Simulation summary

pyrite-type PtBi₂; r2SCAN; theoretical density: 13.13 g/cm³; E_hull (compound itself excluded from the hull): 13 meV per atom; cohesive energy of the solid: 3.68 eV per atom; DOS at E_F: 0.28 per eV per atom [expt.: density 13.526 g/cm³ (pyrite, 298 K)]
Na₂AgP (Cmcm, No. 63); r2SCAN+rVV10; net spin moment: 0.0 μ_B/atom
A15 Mo₃Os; r2SCAN; theoretical density: 12.94 g/cm³; E_hull (compound itself excluded from the hull): 26 meV per atom; cohesive energy of the solid: 6.24 eV per atom; DOS at E_F: 0.91 per eV per atom [expt.: density 13.1 g/cm³ (approximate)]
CoScTe (F4̄3m, No. 216); PBEsol; modulus of elasticity in shear: 74 GPa; E-modulus: 186 GPa